crystal  symmetry  system  theory  remark  highest Γ-point phonon frequency [cm⁻¹]
HfSnS2Te2  No. 156  +2% uniaxial deformation along [11-20]  rVV10  without LO-TO splitting  272
BaAu2TiTe4  I222  -  PET-MAD-S 1.6 (machine-learned potential)  doubtful: it relaxed to a cell whose proportions differ from the given one's by over 8%; without LO-TO splitting  274
TiAl2  No. 180  -  HISS  without LO-TO splitting  378
Ag2B  No. 194  -  DFT (r2SCAN)  without LO-TO splitting  417
K2Ag2ThS4  C2/m  +0.8% uniaxial strain along [100]  DFT (r2SCAN)  without LO-TO splitting  283
RbMgAgTe2  No. 119  -  DFT (PBEsol)  without LO-TO splitting  255
CdZn4S2Te3  No. 160  (10-10)-plane biaxial strain: +0.8%  DFT (PBEsol)  without LO-TO splitting  315
BaPtIn3  No. 107  -  BLYP  without LO-TO splitting  140
RhPt5  C2/m  +3.6% uniaxial strain along [100]  SevenNet-0 (machine-learned potential)  without LO-TO splitting  168
Ti2GaO  R3m  -  DFT (PBEsol)  without LO-TO splitting  521
In2GaAuO6  No. 2  -  DFT (r2SCAN)  without LO-TO splitting  683
Cd4SSeTe2  No. 160  -  DFT-LDA  without LO-TO splitting  281